HSE run on RbK2WS4 (I-42m) (remark: doubtful: the cell and its end members may not have kept one structure) finished: mixing energy relative to K3WS4 and Rb3WS4 in the I-43m structure = 0.645 meV per atom
GGA-PBEsol run on Rb2KWS4 (I-42m) (remark: doubtful: the cell and its end members may not have kept one structure) finished: mixing energy relative to K3WS4 and Rb3WS4 in the I-43m structure = 0.425 meV per atom